VBiO3 (space group Pnma), (100) surface, 5.6 Å film by DFT (PBEsol) → surface energy 0.67 J/m²
Cd3ZnTe4 (space group Pmc21), (010) surface, 15.6 Å film by DFT (r2SCAN) → surface energy 0.26 J/m²
Cu2O (space group Cmcm), (110) surface, 13.1 Å film by hybrid DFT (HSE06) → surface energy 0.47 J/m²
tetragonal Hf3Pd5(110) slab (space group P4/mmm, tetragonal), 9.6 Å slab by r2SCAN+D3(BJ)-ATM (remark: doubtful: it includes the strain energy of another functional's geometry) → surface energy 1.87 J/m²
rhombohedral KTlO2(11-20) slab (space group R-3m, rhombohedral), 6.9 Å slab by hybrid DFT (HSE06) → surface energy 0.50 J/m²
Ba8Au2P (space group C2/m), (100) surface, 19.9 Å film by hybrid DFT (HSE06) (remark: doubtful: it includes the strain energy of another functional's geometry) → surface energy 0.17 J/m²
Sn2SiGe2 (space group C2/m), (010) surface, 3.8 Å film by DFT (r2SCAN) → surface energy 0.46 J/m²
La3Cu (space group P4/mmm), (110) surface, 10.3 Å film by hybrid DFT (HSE06) (remark: doubtful: it includes the strain energy of another functional's geometry) → surface energy 0.69 J/m²
orthorhombic MoRuAl4(100) slab (space group Cmmm, orthorhombic), 4.5 Å slab by DFT (LDA) (remark: doubtful: it includes the strain energy of another functional's geometry) → surface energy 1.89 J/m²
tetragonal W3B2(101) slab (space group P4/mbm, tetragonal), 7.0 Å slab by DFT (PBEsol) → surface energy 3.69 J/m²
PbSn2SSe2 (space group I4/mmm), (110) surface, 8.9 Å film by DFT (PBEsol) → surface energy 0.32 J/m²
tetragonal MoRh(110) slab (space group P4/mmm, tetragonal), 9.6 Å slab by MS0 (remark: doubtful: it includes the strain energy of another functional's geometry) → surface energy 3.20 J/m²
SrBiO2Br (space group P21/m), (010) surface, 8.5 Å film by DFT (r2SCAN) → surface energy 0.50 J/m²
CaMgS2 (space group Cmcm), (001) surface, 10.9 Å film by rev-vdW-DF2 (remark: doubtful: it includes the strain energy of another functional's geometry) → surface energy 0.48 J/m²
tetragonal BeH2(110) slab (space group I-42d, tetragonal), 13.9 Å slab by hybrid DFT (HSE06) → surface energy 0.92 J/m²
tetragonal MgCo2B2(100) slab (space group I4/mmm, tetragonal), 6.9 Å slab by AM05 (remark: doubtful: it includes the strain energy of another functional's geometry) → surface energy 2.92 J/m²